Computed values

We ran DFT (PBEsol) on the band of the Si-O stretch of O bonded to Hf and Si (mixed with the bend of OH bonded to Hf and Si; motion of the slab's own bonds; the lower in wavenumber of 2 such; one mode per cell) at the reacting site before the step O-H* + (O)2HfCl2* → (O)3HfCl* + HCl (earlier: HfCl4 binds at O-H and loses Cl as HCl, then the grafted group loses Cl as HCl to another O-H) on amorphous SiO2 with 4.1 OH per nm² (1.5 nm² cell) (remark: one small patch, and a learned potential made the glass) and found that its ⟨d⟩ of the stretching bonds is 1.614 Å. We ran rev-vdW-DF2 on the band of the antisymmetric C-H stretch of CH3 bonded to Si (mixed with the antisymmetric C-H stretch of CH3 bonded to N; 5 modes per cell) at the reacting site after the step O-H* + SiMe2(NMe2)2 → O-SiMe2(NMe2)* + HNMe2 on hydroxylated monoclinic HfO2(-111), with 2.3 terminal OH and 2.3 bridging OH per nm² (1.3 nm² cell) (remark: the product may have lower forms) and found that its ⟨d⟩ of the stretching bonds is 1.103 Å. We ran rev-vdW-DF2 on the band of the antisymmetric Si-H stretch of SiH3 bonded to Si (4 modes per cell) at the reacting site after the step Si2H6(g) → SiH3* + SiH3* (at the two atoms of one dimer (bare Si and bare Si)) on Si(001)-2×1 with adsorbed H on all spectator sites (cell area 2.4 nm²) (remark: the product may have lower forms) and found that its ⟨d⟩ of the stretching bonds is 1.497 Å. We ran rev-vdW-DF2 on the band of the symmetric N-H stretch of NH2 bonded to Mo (one mode per cell) at the reacting site after the step N-MoCl4* + NH3 → N-MoCl3(NH2)* + HCl (earlier: MoCl5 binds at N-H and loses Cl as HCl; one surface proton had also moved) on β-Si3N4(0001) with 6.0 NH2 and 6.0 NH per nm² (1.5 nm² cell) (remark: the product may have lower forms) and found that its ⟨d⟩ of the stretching bonds is 1.023 Å.